Calculated properties

PBEsol, with the gap widened to HSE06's predicts that TlYS2 (space group R-3m) (carriers: electrons) has an electronic dielectric constant with a scissor shift to the HSE06 band gap of 6.5 and an ε_static (Eg widened to the HSE06 value) of 27.7.
TASK predicts that Sn3WO6 (space group C2/c) has a computed TASK band gap indirectness (E_dir − Eg) of 0.05 eV.